{"formula": "atomic F on the Ni-terminated δ-Ni2Si(100) surface", "case": "axes b < a < c, the most weakly bound atom of an adsorbed layer of 5.7 F atoms/nm² (3 per cell), with the others left on the surface, most stable site", "xc": "rev-vdW-DF2", "imaginary vibrational frequency of F in the fixed host (lowest of three modes) [cm⁻¹]": 38, "vibrational frequency of F in the fixed host (middle of three modes) [cm⁻¹]": 117, "vibrational frequency of F in the fixed host (highest of three modes) [cm⁻¹]": 575}